DFT results

HfPtS<sub>4</sub> (space group P2/m), under uniaxial strain of -3% in the [001] direction | revTPSS | direction-averaged hole mass m<sub>h</sub> (harmonic mean) 0.498 mₑ